Computed values

crystal & symmetry & functional & result \\
\hline
pyrochlore Lu$_{2}$Mn$_{2}$O$_{7}$ & - & r²SCAN+U & elastic constant (C11) 385 GPa; elastic constant (C12) 131 GPa; elastic constant (C44) 126 GPa \\
monoclinic Ca-Zn-In compound Ca$_{3}$Zn$_{4}$In$_{2}$ & C2/m & DFT-r2SCAN & mean Bader charge (Ca) 1.36 e; mean Bader charge (Zn) -0.61 e; mean Bader charge (In) -0.82 e \\
SrSb2S4 & Cmcm & r²SCAN+rVV10 shifted to the HSE06 gap & refractive index at 589 nm (along a) 4.53; refractive index at 589 nm (along b) 4.38; refractive index at 589 nm (along c) 4.32 \\
Lu3AuO6 & P-1 & DFT-r2SCAN & energy above hull 0.0 meV/atom; cohesive energy 6.32 eV/atom; density 10.56 g/cm³; formation energy with spin-orbit coupling -2.977 eV/atom \\
KTlMgBr4 & P21/m & r²SCAN shifted to the HSE06 gap+SOC & onset of direct absorption at 1 per μm 4.70 eV; theoretical onset above band gap 0.09 eV; onset of direct absorption at 10 per μm 4.79 eV; direct absorption at 589 nm 0.00 per μm; efficiency of an ideal solar cell 0.5 μm thick by direct absorption 0.0 % \\
monoclinic yttrium nickel germanide Y$_{2}$NiGe$_{2}$ & C2/m & DFT-r2SCAN & formation energy -0.9 eV/atom \\
Sr2BN2Cl & Pnma & r²SCAN shifted to the HSE06 gap & refractive index at long wavelengths 1.84; electronic permittivity 3.39; refractive index at 589 nm 1.88; birefringence at long wavelengths 0.128; birefringence at 589 nm 0.145; Abbe number 30 \\
Ba8Y3Pt4O18 & Pm-3m & DFT-r2SCAN & shear modulus 46.2 GPa; Young's modulus 121 GPa; Poisson ratio 0.31; density 6.84 g/cm³; hydrostatic bulk modulus 106 GPa; universal anisotropy index 1.4 \\